Simulation summary

Sc₂Zn₂Al (space group Immm, orthorhombic) was studied in r²SCAN, where its product of resistivity and electron mean free path along the least favourable axis equals 17.3 ×10⁻¹⁶ Ω m² and its spin polarisation of the current equals 4 %. Na₆HfO₅ (space group I4mm, tetragonal) was studied in r²SCAN, where its hole effective mass in the ab plane equals 3.2 m₀ and its c-axis hole mass mh,c equals 9.4 m₀. Within r²SCAN, Pd₅Pt₂Ga₃ (space group C2/m, monoclinic) is found to have a shear elastic modulus of 57.6 GPa, an E of 156 GPa, a negative ratio of transverse to axial strain of 0.36, a density ρ of 12.7 g/cm³, a bulk modulus −V(∂P/∂V) of 182 GPa and a universal anisotropy factor AU of 0.21. Ho₅Ge₃C (space group P6₃/mcm, hexagonal) was studied in r²SCAN, where its E_f equals -0.88 eV/atom.